Computed values

Task: estimate the GGA-PBEsol result for orthorhombic Ge2SnSiO8 (Imm2).
Answer: electron effective mass m* 0.25 m_0

Q: What does r²SCAN+rVV10 give for HgZn4Te5 (Imm2)?
A: The electron effective mass m* is 0.09 m_0.